DFT results

When solute K atoms in WC (P-6m2, #187) (chemical potentials bounded by the elemental phases or spontaneous vacancy formation, competing compounds not considered) is calculated with optB86b-vdW on r2SCAN geometries (remark: the same calculation in r2SCAN missed its lab check; may not be converged with the cell's size; this route is in doubt), the equilibrium activation energy for diffusion by the W vacancy mechanism, relative to its most stable site (W-rich limit) is 8.51 eV and the activation energy for W-vacancy-mediated diffusion at equilibrium under C-rich conditions, referenced to the most stable site is 8.02 eV.